First-principles data

With PBEsol on HSE06 geometries, we obtain for a substitutional Au impurity at the Mg site in MgO (charge 0, spin 1/2, about D4h symmetry, nucleus: Mg with 6 O at 2.04 to 2.11 Å, 4.24 Å from the atom with the most spin, mean of 4 alike) (remark: the isotropic part lacks core polarization) an isotropic HFCC of magnesium-25 of -3.68 MHz and a ²⁵Mg axial hyperfine parameter b (A∥ = a + 2b) of -0.46 MHz.